Calculated properties

RhRu (P2/m), (010) in-plane biaxial strain of +2.25%, no out-of-plane cell relaxation; PET-OMAD-S (machine-learned potential); elastic strain energy: 29.20 meV atom⁻¹; half-trace of the in-plane stress tensor (compression negative): 14.53 GPa
ordered Mg0.25Zn0.75S (P3m1), under uniaxial strain of -1.2% in the [0001] direction; PET-MAD-S 1.6 (machine-learned potential); elastic strain energy: 0.989 meV atom⁻¹; σ_uniaxial (tensile > 0): -1.288 GPa
SnHfSe3Te (Cm), (100) in-plane biaxial strain of +3%, no out-of-plane cell relaxation; PBE+D3(BJ) (remark: doubtful); elastic strain energy: 15.33 meV atom⁻¹
ZrSi2O6 (C222), +2% uniaxial strain along [100], other dimensions held; PET-OMAD-S (machine-learned potential); elastic strain energy: 2.808 meV atom⁻¹; σ_uniaxial (tensile > 0): 2.639 GPa
MgSiO3 (C2/m), +3% isotropic strain within the (001) plane; PET-MAD-S 1.6 (machine-learned potential); elastic strain energy: 15.97 meV atom⁻¹; half-trace of the in-plane stress tensor (compression negative): 7.982 GPa
AlCoMnNb (F-43m), -1% isotropic strain within the (001) plane; PW91; elastic strain energy: 3.322 meV atom⁻¹; half-trace of the in-plane stress tensor (compression negative): -3.920 GPa
zinc-blende GaAs (F-43m), -0.8% biaxial strain in the (001) plane; PET-OMat-S (machine-learned potential); elastic strain energy: 1.053 meV atom⁻¹; half-trace of the in-plane stress tensor (compression negative): -0.862 GPa
AlYN2 (P3m1), -0.8% isotropic strain within the (0001) plane; PET-OMAD-S (machine-learned potential); elastic strain energy: 1.027 meV atom⁻¹; half-trace of the in-plane stress tensor (compression negative): -1.504 GPa